MnCoNbSi2 (I-4m2) by PBEsol (remark: not the ground state; without LO-TO splitting) -> highest optical phonon frequency at Γ 535 1/cm